Computed values

Compound; Space group; System; Method; Remark; Result
CdZnO₂; No. 31; -; HSE06 with spin–orbit coupling; -; undoped Seebeck coefficient with scattering by density of states (900 K) -790 μV/K
HfGeTe; No. 129; -; HSE06 with spin–orbit coupling; -; "undoped carriers of each sign (300 K) 7e+20 per cm³; undoped carriers of each sign (600 K) 7.3e+20 per cm³; undoped carriers of each sign (900 K) 7.7e+20 per cm³"
double perovskite Sr₂LuIrO₆; -; -; DFT (r2SCAN); -; "mean on site force constant (Sr) 86 N/m; mean on site force constant (Lu) 250 N/m; mean on site force constant (Ir) 698 N/m; mean on site force constant (O) 170 N/m"
FeZrF₆; No. 2; -; r2SCAN+U and HSE06; -; highest polar longitudinal frequency 644 cm-1
CaGa₂MoO₆; No. 15; -; r2SCAN+U; "has imaginary modes; without LO-TO splitting"; top optical phonon 770 cm⁻¹
CoMnV₄O₁₂; No. 1; at 300 K; r2SCAN+U; -; "lattice thermal conductivity (a) 3.4 W/(m K); lattice thermal conductivity (b) 2.0 W/(m K); lattice thermal conductivity (c) 2.1 W/(m K)"
K4ZnP2; R-3m; -; r2SCAN and r2SCAN+rVV10; -; highest polar longitudinal frequency 449 cm-1
SrCu(TeO₃)₂; No. 15; at 300 K; DFT (r2SCAN); -; "lattice thermal conductivity within one 100 nm grain (a) 1.4 W/(m K); lattice thermal conductivity within one 100 nm grain (b) 2.6 W/(m K); lattice thermal conductivity within one 100 nm grain (c) 1.8 W/(m K)"
MgHg₂Cd₂Te₅; No. 119; electrons in the conduction band; r2SCAN with spin–orbit coupling; The undoped crystal's own electrons and holes change the coefficient by 10 μV/K or more up to 10¹⁸ per cm³ at 900 K, and the second set's often at heavier doping and lower temperature too. Those values hang on the gap, and on giving electrons and holes the same relaxation time. r2SCAN usually makes a gap too narrow. HSE06 gives these bands a gap of 0.77 eV; "Seebeck coefficient at 600 K (doping 1e+18 per cm³) -256 μV/K; Seebeck coefficient at 600 K (doping 1e+19 per cm³) -107 μV/K"
Ge8Te7Se; R3m; -; r2SCAN+rVV10 and r2SCAN; -; mean electronic permittivity 34.89
half-Heusler MgCuBi; -; -; DFT (r2SCAN); -; "zero point swelling 0.56 % of volume; volume at 300 K 21.81 Å³/atom; density at 300 K 7.53 g/cm³; static bulk modulus 64 GPa; bulk modulus at 0 K 63 GPa; bulk modulus at 300 K 60 GPa"
Zn₂TiF₈; No. 12; at 300 K; DFT (r2SCAN); -; "frequency below which heat is carried (50%) 56 cm-1; frequency below which heat is carried (90%) 242 cm-1"